First-principles data

crystal & space group & system & method & remark & result \\
\hline
NiSi2 & Fm-3m & Mo on Ni's site & DFT-r2SCAN & not checked against measurements & principal value of the isotropic elastic dipole tensor, P (positive = expansive) 7.9 eV \\
zinc blende Si$_{0.5}$Ge$_{0.5}$ & F$\bar{4}$3m & Co$_{i}$ center, ordered phase of the alloy, minimum-energy defect configuration at each q & DFT-r2SCAN & not checked against measurements & elastic dipole P at charge +1, Fermi level at the valence band maximum, with P$_{ij}$ = P δ$_{ij}$ (positive for expansion of the host) 2.5 eV \\
cubic diamond (carbon) & - & S$_{C}$ center, ground-state structure at each charge state q & DFT-HSE06 & - & elastic dipole P at charge +2, Fermi level at the valence band maximum, with P$_{ij}$ = P δ$_{ij}$ (positive for expansion of the host) 22.1 eV \\
Au & Fm-3m & Ir on Au's site & DFT-PBEsol & this method missed its lab check & principal value of the isotropic elastic dipole tensor, P (positive = expansive) -3.5 eV \\
periclase (magnesium oxide) & - & Cl$_{O}$ center, ground-state structure at each charge state q & DFT-r2SCAN & not checked against measurements & elastic dipole P at charge +1, Fermi level at the valence band maximum, with P$_{ij}$ = P δ$_{ij}$ (positive for expansion of the host) 14.7 eV \\
diamond cubic silicon & - & Ti$_{i}$ center, in the lowest-lying minimum on its diffusion path & DFT-PBEsol & the same calculation in r2SCAN missed its lab check & elastic dipole P at charge +1, Fermi level at the valence band maximum, with P$_{ij}$ = P δ$_{ij}$ (positive for expansion of the host) 3.8 eV \\
3C-silicon carbide & - & Nb$_{Si}$ center, ground-state structure at each charge state q & DD-r2SCAN & not checked against measurements & elastic dipole P at charge +1, Fermi level at the valence band maximum, with P$_{ij}$ = P δ$_{ij}$ (positive for expansion of the host) 10.6 eV \\
alpha-tungsten & - & Si$_{W}$ center & DFT-r2SCAN & the same calculation in PBEsol missed its lab check & principal value of the isotropic elastic dipole tensor, P (positive = expansive) -6.5 eV \\
cubic yttrium oxide & - & Na$_{i}$ center, in the lowest-lying minimum on its diffusion path & DFT-HSE06 & a rival form or path lies close; not checked against measurements & elastic dipole P at charge +1, Fermi level at the valence band maximum, with P$_{ij}$ = P δ$_{ij}$ (positive for expansion of the host) 6.3 eV \\
fcc iridium & Fm$\bar{3}$m & N$_{i}$ center, in the lowest-lying minimum on its diffusion path & RPBE & the same calculation in PBEsol missed its lab check & principal value of the isotropic elastic dipole tensor, P (positive = expansive) 22.5 eV \\
fcc copper & - & Hf$_{Cu}$ center & RPBE & the same calculation in PBEsol missed its lab check & principal value of the isotropic elastic dipole tensor, P (positive = expansive) 8.6 eV \\
zinc blende gallium arsenide & F$\bar{4}$3m & Mn$_{i}$ center, in the lowest-lying minimum on its diffusion path & DFT-PBEsol & the same calculation in r2SCAN missed its lab check & elastic dipole P at charge +2, Fermi level at the valence band maximum, with P$_{ij}$ = P δ$_{ij}$ (positive for expansion of the host) 6.9 eV \\
fluorite-type cobalt disilicide & Fm$\bar{3}$m & Zn$_{Co}$ center & RPBE & not checked against measurements & principal value of the isotropic elastic dipole tensor, P (positive = expansive) 8.5 eV \\
Ag & Fm-3m & Zr on Ag's site next to a vacancy of Ag, in the lowest form on its migration path & DFT-r2SCAN & a rival form or path lies close; the same calculation in PBEsol missed its lab check & principal value of the isotropic elastic dipole tensor, P (positive = expansive) -0.3 eV \\
zinc blende indium phosphide & - & As$_{In}$ center, ground-state structure at each charge state q & DFT-HSE06 & - & elastic dipole P at charge +1, Fermi level at the valence band maximum, with P$_{ij}$ = P δ$_{ij}$ (positive for expansion of the host) -1.3 eV \\
B2 RuAl & Pm-3m & Pt on Al's site & DFT-r2SCAN & not checked against measurements & principal value of the isotropic elastic dipole tensor, P (positive = expansive) 4.8 eV \\